Calculated properties

1. InGeO₃ (P3̄1m), (101̄0)-oriented surface, 18.5 Å film: r2SCAN-L (remark: doubtful: it includes the strain energy of another functional's geometry) specific surface energy 1.08 J m⁻²
2. LaCrCl₂F₄ (I4/mmm): PBEsol+U total magnetic moment per atom 0.38 μB/atom
3. Pt₂CuIn (I4/mmm), (100)-oriented surface, 6.0 Å film: HSE06 calculated E_g 0.00 eV
4. In₄GaPSb₄ (Cm), (010)-oriented surface, 6.7 Å film: HSE06 calculated E_g 0.82 eV
5. Rb₂TeSe₂ (Cmc2₁), (110)-oriented surface, 12.7 Å film: PBEsol specific surface energy 0.23 J m⁻²
6. KVS2O8 (R-3), neutral S interstitial, 36-atom cell, from the pure elements: r²SCAN ΔE_f 3.45 eV
7. K₄PdAs₂ (R3̄m): PET-OMAD-S (machine-learned potential) volume per atom 35.1 Å³/atom
8. rutile IrO₂: BLYP near-Fermi-level density of states (DOS, window half-width ≈ 0.4 eV) 0.517 states/eV per atom
9. Hf₂PdGe₂ (P4/mbm): optB88-vdW (remark: doubtful: it includes the strain energy of another functional's geometry) enthalpy of formation -0.59 eV per atom
10. VPd (P4/nmm), (001)-oriented surface, 11.9 Å film: BEEF-vdW calculated E_g 0.00 eV
11. Ir₂Ni (I4/mmm): LDA near-Fermi-level density of states (DOS, window half-width ≈ 0.4 eV) 1.290 states/eV per atom
12. YAuSi (P6₃/mmc), Sn_Si, 1 in 8: TM near-Fermi-level density of states (DOS, window half-width ≈ 0.4 eV) 0.463 states/eV per atom